Computed values

| Crystal | Case | Functional | Remark | Result |
|---|---|---|---|---|
| Si(100)-(2×1):F with one F per dimer Si atom | one impact of a neutral 5 eV Cl atom, incident along the normal, on a line that passes 1.31 Å from Si 2.5 Å below the top and 0.63 Å from Si 3.9 Å below the top, slab at 0 K | RPBE on r2SCAN geometries | not checked against measurements; one trajectory, not a mean | lasting ΔE: relaxed slab with Cl and whatever it lost, at rest, minus pristine slab and free Cl -1.29 eV |
| initially bare monoclinic HfO2(-111), after adding 10.7 HCl per nm² | one impact of a neutral 25 eV Ar atom, incident along the normal, on a line that passes 1.65 Å from Cl 1.4 Å below the top and 0.67 Å from H 4.0 Å below the top, slab at 0 K | PBEsol on r2SCAN geometries | not checked against measurements; a longer run might end differently; one trajectory, not a mean | ΔE from the pre-impact slab and free projectile to the relaxed slab and everything that left it, at rest 2.21 eV |